Computed values

Calculations on an isolated Mg⁰–Se⁰ atom pair (head-on impact, CM-frame energies, lowest electronic state obtained) with scalar-relativistic Hartree-Fock (remark: not checked against measurements) yield a minimum approach distance at an energy of 1 eV of 1.918 Å, a minimum approach distance at an energy of 3 eV of 1.758 Å, a minimum approach distance at an energy of 10 eV of 1.518 Å, a minimum approach distance at an energy of 30 eV of 1.228 Å, a minimum approach distance at an energy of 100 eV of 0.915 Å and a minimum approach distance at an energy of 300 eV of 0.691 Å.

Calculations on the aqueous cleavage of the Si-O bond of Si(OH)3-OC2H5 (a cluster model of deposited SiO2) by F⁻ (3 additional explicit H₂O, etchant at 1 mol L⁻¹, associative reaction path) with DLPNO-CCSD(T)/CBS//B3LYP-D4 plus ωB97M-V/SMD solvation (remark: this method missed its lab check) yield a ΔGRC relative to isolated reactants (T = 25 °C) of 18.2 kJ mol⁻¹, a Gibbs energy of activation Δ‡G for TS1 measured from the isolated reactants (formation of the Si-F bond, 25 °C) of 42.0 kJ mol⁻¹, a G(adduct intermediate) − G(separated reactants) at 25 °C of 23.9 kJ mol⁻¹, a Gibbs energy change from the separated reactants to transition state 2 (Si–O bond scission accompanied by 2 hydrogen transfers) at 25 °C of 77.8 kJ mol⁻¹ and a ΔGPC relative to isolated reactants (T = 25 °C) of 25.0 kJ mol⁻¹.

Calculations on an O atom (bonded to 3 In and 1 Ga; 3.16 Å from the defect) at interstitial H (charge -1; as a hydroxyl; nearest metals In at 2.5 Å, Zn at 2.6 Å, In at 2.8 Å, Zn at 2.8 Å and Zn at 2.8 Å) in amorphous InGaZnO4 of low density (4.75 g/cm³) with HSE06 on r2SCAN geometries (remark: such values missed their lab check; a learned potential made the glass; metals trap two of the electrons, and in HSE06 such forms are almost never as stable as charge +1; includes a lasting rearrangement of the glass) yield a nuclear quadrupole coupling constant C_Q of ¹⁷O of 3.53 MHz.

With PBE0-D3(BJ)/SMD//B3LYP-D4, we obtain for hydrolysis of the Si–O bond in the SiO₂ cluster model Si(OH)₃-OSi(OH)₃ by H2O in aqueous solution (associative pathway in pure water, 3 extra explicit H2O) (remark: this method missed its lab check) a largest free energy barrier at 25 °C measured from the reactants or any preceding minimum of 79.7 kJ mol⁻¹ and a log₁₀(k_TST/s⁻¹) per bond (pure H₂O, 25 °C) of -1.2.

With ωB97M-V/SMD//B3LYP-D4, we obtain for the third intermediate in the aqueous cleavage of the Si-N bond of Si(NH2)2-NH in the ring Si(NH2)2NH(SiH2NH)2 (a cluster model of silicon nitride) by OH⁻ (3 further explicit waters, etchant at 1 mol/L, associative path; at this point: adduct) a Wiberg index of the scissile Si–N bond to the leaving group of 0.48, an IAO partial charge of the central Si of 1.72 e, an IAO charge on the leaving N of -0.99 e and a Si–O Wiberg index for the newly created bond of 0.75.

Calculations on Al on N's site in free-standing monolayer h-BN with r2SCAN+rVV10 (remark: the same atoms are lower as another defect; the conduction band edge is a weakly bound state; such values missed their lab check) yield a donor level (+/0) below Ec of 4.23 eV and an acceptor level (0/-) below Ec of 1.44 eV.

Calculations on gaseous ScF3 (name: scandium trifluoride) with ωB97X-D3(BJ) yield a center–ligand internuclear distance R(Sc–F) of 1.846 Å and a bond angle ∠(F–Sc–F) of 120 °.

Calculations on Ti substituting for Al at the Σ5 (210)[001] symmetric tilt grain boundary in L12 Al3Sc (0.89 solute atoms per nm²) with PBEsol + Landauer transport (remark: the same calculation in r2SCAN missed its lab check on pure metals' clean boundaries; what a magnetic solute adds depends strongly on the functional; the functionals differ on the solute's moment; may not be converged; its magnetic state is unsure) yield an AR_↑ of 4.01 fΩ m² and a spin-down specific resistance of 3.85 fΩ m².

Calculations on the Te–Al complex (Te_Si–Al_Si) in Si (charge +1, atom: Si with 3 Si at 2.34 to 2.35 Å and 1 Te at 2.60 Å, 2.6 Å from the defect) with HSE06 ΔSCF on r2SCAN geometries (remark: such values missed their lab check; one k-point can split like atoms by about 0.3 eV; the frozen core may make Si's shifts 10 to 20% too large) yield a Si 2p core-level shift relative to the perfect crystal of 1.03 eV.

Calculations on an F atom (bonded to P; one of 5 alike) of intact adsorbed PF5 on α-cristobalite SiO₂(101) surface with 4.9 single silanol groups per nm² (areal coverage of 0.61 per square nanometer) with HSE06 ΔSCF on r2SCAN+rVV10 geometries (remark: its lab check passed, but had no case like this; at best metastable, as a reacted form is lower) yield a F 1s core ionization energy (relative to the vacuum level of the surface with no adsorbate, calibrated using one experimental peak) of 693.06 eV.

With PBEsol, we obtain for Pca2₁ HfO₂ with La on 12.5% and W on 6.25% of the cation sites (at zero stress, single quasirandom Hf₂₆La₄W₂O₆₄ supercell without domain walls, tensor axes: 1 long axis, 3 along P (P = 0 in fluorite)) (remark: not checked against measurements) an e33 piezoelectric coefficient of -1.66 C m⁻², an e31 piezoelectric coefficient of -2.11 C m⁻², an e32 piezoelectric coefficient of -1.30 C m⁻², an e15 piezoelectric coefficient of -0.25 C m⁻² and an e24 piezoelectric coefficient of 0.52 C m⁻².

Calculations on the gas-phase dissociative ionization e⁻ + HfMe2 → HfMe⁺ + CH3 + 2 e⁻ with PBE0-D3(BJ)//ωB97X-D3(BJ) (remark: not checked against measurements; the spin-orbit correction may lower a closed shell slightly too much) yield a thermochemical reaction threshold ΔE(0 K) of 9.41 eV.